DFT results

- Os₂TiGe (Fm3̄m, #225): DFT-r2SCAN energy of formation -0.43 eV/atom
- CdSc4Hf(AsO4)6 (Imm2): DFT-r2SCAN density 5.12 g/cm³, energy above competing phases 16 meV/atom, cohesive energy 5.33 eV/atom
- Ta2VO3(AsO4)3 (P-1): r2SCAN+D4 volume 11.9 Å³/atom
- CrB-type ZrNi, elements: metals: DFT-r2SCAN energy of the cheapest swap of two unlike atoms 3.01 eV